Calculated properties

r²SCAN+rVV10 run on BiSbOS2 [P21/m] finished: effective mass of electrons = 0.32 m₀
r2SCAN meta-GGA run on SnWO4 (tin tungstate) [Cc] finished: effective mass of electrons = 1.90 m₀
r²SCAN+rVV10 run on K3Au3Bi2 [R-3m] finished: effective mass of electrons = 0.19 m₀
r²SCAN+rVV10 run on AgFeSe2 [Pmc21] finished: effective mass of electrons = 2.78 m₀
r2SCAN meta-GGA run on LiBeAs [P4/nmm] finished: effective mass of electrons = 0.33 m₀
r²SCAN+rVV10 run on gamma-palladium(II) chloride finished: effective mass of electrons = 0.70 m₀
r²SCAN+rVV10 run on KCu2NbS4 [Ama2] finished: effective mass of electrons = 2.45 m₀
r2SCAN meta-GGA run on rhombohedral LaAlO3 [R-3c] finished: effective mass of electrons = 0.77 m₀